DFT results

CSeZr2 MAX phase (10-10) surface [P63/mmc]
functional: PBEsol
work function Φ: 3.56 eV

rhombohedral Pd4Zr3 (02-21) surface [R-3]
functional: r2SCAN
surface energy σ: 1.76 J m-2

Hf3Zr6N [Cmc21], (130) surface
functional: r2SCAN
work function Φ: 3.09 eV

monoclinic Hf3N4Sc2 (40-1) surface [C2/m]
functional: r2SCAN
work function Φ: 2.60 eV

tetragonal CaCo4CsP4 [P4/mmm], non-spin-polarized
functional: r2SCAN
average volume per atom: 17.4 Å³ per atom

CsNa2PS4 [I-42m]
functional: r2SCAN
density: 2.57 g/cm³
formation energy with respect to competing phases: 17 meV/atom
E_coh: 3.35 eV/atom

Sc4TaN5 [P63/mmc]
functional: r2SCAN
density: 6.47 g/cm³
formation energy with respect to competing phases: 9 meV/atom
E_coh: 6.86 eV/atom
density of states at the Fermi energy: 0.06 per eV per atom

tetragonal C4MoTa4 (001) surface [I4/m]
functional: the study of adsorption in HSE06+D4 (starting from r2SCAN's structures)
H adsorption energy (HSE06+D4): -0.58 eV
N adsorption energy (HSE06+D4): -2.01 eV
HSE06+D4 adsorption energy difference (H minus N): 1.43 eV

orthorhombic BaO5Si2 [Cmce]
functional: derived from a search for surface states (r2SCAN)
semilocal Eg(surface)/Eg(bulk): 100 %

orthorhombic Au5InPr3 [Pmn21]
functional: r2SCAN
shear elastic modulus: 22 GPa
Young's modulus (Y): 60 GPa

orthorhombic HfReTa (211) surface [Imma]
functional: r2SCAN
work function Φ: 3.94 eV

trigonal AuBi2Ni (11-20) surface [P-3m1], non-spin-polarized
functional: r2SCAN+rVV10
surface energy σ: 0.87 J m-2

Mn3GaC [Pm-3m]
functional: r2SCAN+rVV10
calculated band gap Eg: 0.00 eV

GdMnGe [P4/nmm]
functional: r2SCAN
maximum local moment m_max: 7.31 μB
magnetic polarization J: 1.49 T
magnitude of the spin polarisation P at the Fermi energy: 6 %
energy advantage of parallel spin alignment over the best alternative arrangement: -117 meV per magnetic atom

triclinic Fe7GaO32P8 (102) surface [P1]
functional: r2SCAN+U
surface energy σ: 0.50 J m-2

cubic Hf7Pd16RuSn8 [Fm-3m]
functional: r2SCAN
density: 11.88 g/cm³
formation energy with respect to competing phases: 119 meV/atom
E_coh: 5.08 eV/atom
density of states at the Fermi energy: 0.41 per eV per atom

orthorhombic GaNbSi [Cmcm]
functional: r2SCAN+rVV10
formation energy per atom: -0.50 eV/atom

monoclinic Cu2GeSe2Te2Zn [C2]
functional: r2SCAN+rVV10
formation energy per atom: -0.30 eV/atom

orthorhombic Rh3Sn5Y2 [Cmc21]
functional: r2SCAN
density: 8.53 g/cm³
formation energy with respect to competing phases: -18 meV/atom
E_coh: 4.84 eV/atom
density of states at the Fermi energy: 0.40 per eV per atom

HfTi4Bi4 [I4/m]
functional: r2SCAN
calculated band gap Eg: 0.00 eV

TiMo [Cmmm]
functional: r2SCAN
density: 7.55 g/cm³
formation energy with respect to competing phases: 55 meV/atom
E_coh: 5.22 eV/atom
density of states at the Fermi energy: 1.09 per eV per atom

orthorhombic InZn2Zr2 (150) surface [Cmmm]
functional: r2SCAN
work function Φ: 4.29 eV

orthorhombic MoTiV2 [Immm]
functional: r2SCAN
formation energy per atom: -0.04 eV/atom

orthorhombic Ba3LiO9Ru2 (021) surface [Cmcm]
functional: r2SCAN
surface energy σ: 0.77 J m-2

cubic F8Li2Mn3 [P4332], neutral manganese vacancy (V_{Mn}), Mn-rich regime
functional: r2SCAN+U
defect formation energy: 4.90 eV

tetragonal OSr2Te [P4/nmm]
functional: HSE06
calculated band gap Eg: 2.84 eV

Ag2Ga2SeS3 [C2], Hg on Ga's site
functional: the study of a defect in HSE06 (with r2SCAN's lattice and size correction)
donor level below the CBM (HSE06): 1.84 eV
acceptor transition level of the defect above the valence band maximum (HSE06): 0.38 eV
deepest defect transition level measured from the nearer of the VBM and CBM (HSE06): 0.38 eV

delta-NTi
functional: optB86b-vdW
formation energy per atom: -1.95 eV/atom
measured: formation enthalpy -1.73 eV/atom (298 K)

tetragonal Hg2ISb [P-4m2], non-spin-polarized
functional: r2SCAN+rVV10
average volume per atom: 37.3 Å³ per atom

cubic IrNi3Si8 (110) surface [Pm-3m], non-spin-polarized
functional: RPBE
surface energy σ: 1.05 J m-2

tetragonal Au4DyPd7 [P4/mmm]
functional: r2SCAN
shear elastic modulus: 36 GPa
Young's modulus (Y): 101 GPa

tetragonal CrCu2Se4 [P-42m], orbitals: Cr Cu Se
functional: r2SCAN+rVV10
Se p-orbital character of the VBM in the freestanding monolayer: 71 %
monolayer CBM Cr(s) fraction: 0.00 %
Cr d-orbital contribution to the CBM of an isolated layer: 70 %
monolayer CBM Cu(s) fraction: 3 %
Cu d-orbital contribution to the CBM of an isolated layer: 12 %
monolayer CBM Se(s) fraction: 0.00 %